First-principles data

When ScInAl (#187) is calculated with r²SCAN, the unscreened Drude plasma energy is 4.32 eV, the minimum principal-axis bare plasma energy ħω_p,min is 3.54 eV, the lowest plasmon frequency is 13.68 eV, the total solar absorptance of an opaque surface is 43 %, the visible transmittance T_vis at a film thickness of 10 nm is 23 % and the hyperbolic bandwidth is 0.00 eV. When MgIrGe (#129) is calculated with r²SCAN, the unscreened Drude plasma energy is 4.47 eV, the minimum principal-axis bare plasma energy ħω_p,min is 3.62 eV, the lowest plasmon frequency is 1.07 eV, the spectral width of the transmission window above the plasmon is 0.00 eV, the total solar absorptance of an opaque surface is 53 % and the visible transmittance T_vis at a film thickness of 10 nm is 29 %. When Zr₂MoAl (#123) is calculated with r²SCAN, the unscreened Drude plasma energy is 4.15 eV, the minimum principal-axis bare plasma energy ħω_p,min is 3.22 eV, the lowest plasmon frequency is 17.93 eV, the total solar absorptance of an opaque surface is 44 %, the visible transmittance T_vis at a film thickness of 10 nm is 18 % and the hyperbolic bandwidth is 0.00 eV. When Nb₃Ru₂Ir (#65) is calculated with r²SCAN, the unscreened Drude plasma energy is 6.18 eV, the minimum principal-axis bare plasma energy ħω_p,min is 5.90 eV, the lowest plasmon frequency is 12.29 eV, the total solar absorptance of an opaque surface is 36 %, the visible transmittance T_vis at a film thickness of 10 nm is 11 % and the hyperbolic bandwidth is 0.00 eV. When Ba3Rh2Ga4 (C2/m) is calculated with r²SCAN, the unscreened Drude plasma energy is 2.62 eV, the minimum principal-axis bare plasma energy ħω_p,min is 1.88 eV, the lowest plasmon frequency is 10.97 eV, the plasmonic quality factor −ε1/ε2 at 633 nm is 0.09, the total solar absorptance of an opaque surface is 45 % and the visible transmittance T_vis at a film thickness of 10 nm is 32 %. We ran r²SCAN on LaAuGe3 (I4mm) and found that its unscreened Drude plasma energy is 5.22 eV, its minimum principal-axis bare plasma energy ħω_p,min is 2.87 eV, its lowest plasmon frequency is 13.72 eV, its plasmonic quality factor −ε1/ε2 at 633 nm is 0.23, its total solar absorptance of an opaque surface is 35 % and its visible transmittance T_vis at a film thickness of 10 nm is 15 %. We ran r²SCAN on YbBe₁₃ (#226) and found that its unscreened Drude plasma energy is 2.83 eV, its lowest plasmon frequency is 17.82 eV, its plasmonic quality factor −ε1/ε2 at 633 nm is 0.05, its total solar absorptance of an opaque surface is 44 %, its visible transmittance T_vis at a film thickness of 10 nm is 25 % and its mean ε2 over 800–2500 nm (interband only, no Drude term) is 34. We ran r²SCAN on ScHfZnGa (#216) and found that its unscreened Drude plasma energy is 3.02 eV, its lowest plasmon frequency is 14.76 eV, its plasmonic quality factor −ε1/ε2 at 633 nm is 0.08, its total solar absorptance of an opaque surface is 43 %, its visible transmittance T_vis at a film thickness of 10 nm is 22 % and its mean ε2 over 800–2500 nm (interband only, no Drude term) is 33. We ran r²SCAN on Sr₃Pt₃Zn₂ (#63) and found that its unscreened Drude plasma energy is 2.98 eV, its minimum principal-axis bare plasma energy ħω_p,min is 2.50 eV, its lowest plasmon frequency is 7.05 eV, its plasmonic quality factor −ε1/ε2 at 633 nm is 0.09, its total solar absorptance of an opaque surface is 45 % and its visible transmittance T_vis at a film thickness of 10 nm is 35 %. We ran r²SCAN on La₂MgSn₂ (#127) and found that its unscreened Drude plasma energy is 2.23 eV, its minimum principal-axis bare plasma energy ħω_p,min is 2.10 eV, its lowest plasmon frequency is 12.43 eV, its total solar absorptance of an opaque surface is 51 %, its visible transmittance T_vis at a film thickness of 10 nm is 24 % and its hyperbolic bandwidth is 0.00 eV. When SrZn₁₁Ga (#12) is calculated with r²SCAN, the unscreened Drude plasma energy is 5.68 eV, the minimum principal-axis bare plasma energy ħω_p,min is 4.83 eV, the lowest plasmon frequency is 12.09 eV, the plasmonic quality factor −ε1/ε2 at 633 nm is 0.67, the total solar absorptance of an opaque surface is 24 % and the visible transmittance T_vis at a film thickness of 10 nm is 11 %. We ran r²SCAN on lutetium tetraboride (#127) and found that its unscreened Drude plasma energy is 3.58 eV, its minimum principal-axis bare plasma energy ħω_p,min is 2.99 eV, its lowest plasmon frequency is 2.37 eV, its spectral width of the transmission window above the plasmon is 0.00 eV, its total solar absorptance of an opaque surface is 50 % and its visible transmittance T_vis at a film thickness of 10 nm is 51 %. When Ti₃Mn₂In (#123) is calculated with r²SCAN, the unscreened Drude plasma energy is 2.69 eV, the minimum principal-axis bare plasma energy ħω_p,min is 1.28 eV, the lowest plasmon frequency is 14.69 eV, the total solar absorptance of an opaque surface is 43 %, the visible transmittance T_vis at a film thickness of 10 nm is 11 % and the hyperbolic bandwidth is 0.05 eV. When YRuAsO (#129) is calculated with r²SCAN, the unscreened Drude plasma energy is 2.80 eV, the minimum principal-axis bare plasma energy ħω_p,min is 0.40 eV, the lowest plasmon frequency is 16.66 eV, the total solar absorptance of an opaque surface is 60 %, the visible transmittance T_vis at a film thickness of 10 nm is 25 % and the hyperbolic bandwidth is 0.34 eV. When HfZrMnRh (#216) is calculated with r²SCAN, the unscreened Drude plasma energy is 2.79 eV, the lowest plasmon frequency is 13.31 eV, the total solar absorptance of an opaque surface is 42 %, the visible transmittance T_vis at a film thickness of 10 nm is 20 % and the mean ε2 over 800–2500 nm (interband only, no Drude term) is 42. We ran r²SCAN on MgCuGa₂ (#160) and found that its unscreened Drude plasma energy is 7.00 eV, its minimum principal-axis bare plasma energy ħω_p,min is 6.47 eV, its lowest plasmon frequency is 13.72 eV, its plasmonic quality factor −ε1/ε2 at 633 nm is 0.40, its total solar absorptance of an opaque surface is 30 % and its visible transmittance T_vis at a film thickness of 10 nm is 17 %. When Sc2Mg2Hf (I4/mmm) is calculated with r²SCAN, the unscreened Drude plasma energy is 3.19 eV, the minimum principal-axis bare plasma energy ħω_p,min is 1.74 eV, the lowest plasmon frequency is 13.23 eV, the plasmonic quality factor −ε1/ε2 at 633 nm is 0.35, the total solar absorptance of an opaque surface is 37 % and the visible transmittance T_vis at a film thickness of 10 nm is 24 %. When La12Ni6Ge (Im-3) is calculated with r²SCAN, the unscreened Drude plasma energy is 2.04 eV, the lowest plasmon frequency is 11.04 eV, the plasmonic quality factor −ε1/ε2 at 633 nm is 0.25, the total solar absorptance of an opaque surface is 38 %, the visible transmittance T_vis at a film thickness of 10 nm is 26 % and the mean ε2 over 800–2500 nm (interband only, no Drude term) is 47. We ran r²SCAN on Sc₄NiAu₂Zn (#166) and found that its unscreened Drude plasma energy is 4.51 eV, its minimum principal-axis bare plasma energy ħω_p,min is 4.13 eV, its lowest plasmon frequency is 12.36 eV, its total solar absorptance of an opaque surface is 42 %, its visible transmittance T_vis at a film thickness of 10 nm is 42 % and its hyperbolic bandwidth is 0.00 eV. We ran r²SCAN on Y₄RuGa₁₂ (#229) and found that its unscreened Drude plasma energy is 3.88 eV, its lowest plasmon frequency is 14.45 eV, its plasmonic quality factor −ε1/ε2 at 633 nm is 0.26, its total solar absorptance of an opaque surface is 37 %, its visible transmittance T_vis at a film thickness of 10 nm is 23 % and its mean ε2 over 800–2500 nm (interband only, no Drude term) is 49. We ran r²SCAN on Mg₂Zn₂Sn (#65) and found that its unscreened Drude plasma energy is 8.39 eV, its minimum principal-axis bare plasma energy ħω_p,min is 7.50 eV, its lowest plasmon frequency is 12.41 eV, its plasmonic quality factor −ε1/ε2 at 633 nm is 0.35, its total solar absorptance of an opaque surface is 20 % and its visible transmittance T_vis at a film thickness of 10 nm is 13 %. When Hf₂BSb (#194) is calculated with r²SCAN, the unscreened Drude plasma energy is 4.68 eV, the lowest plasmon frequency is 18.36 eV, the plasmonic quality factor −ε1/ε2 at 633 nm is 0.16, the total solar absorptance of an opaque surface is 45 %, the visible transmittance T_vis at a film thickness of 10 nm is 29 % and the hyperbolic bandwidth is 0.00 eV. When La2Rh5B4 (Fmmm) is calculated with r²SCAN, the unscreened Drude plasma energy is 2.70 eV, the minimum principal-axis bare plasma energy ħω_p,min is 1.91 eV, the lowest plasmon frequency is 12.82 eV, the total solar absorptance of an opaque surface is 47 %, the visible transmittance T_vis at a film thickness of 10 nm is 25 % and the hyperbolic bandwidth is 0.00 eV. We ran r²SCAN on RhCu₂Zn₃ (#65) and found that its unscreened Drude plasma energy is 5.82 eV, its minimum principal-axis bare plasma energy ħω_p,min is 5.38 eV, its lowest plasmon frequency is 12.67 eV, its plasmonic quality factor −ε1/ε2 at 633 nm is 0.92, its total solar absorptance of an opaque surface is 30 % and its visible transmittance T_vis at a film thickness of 10 nm is 33 %.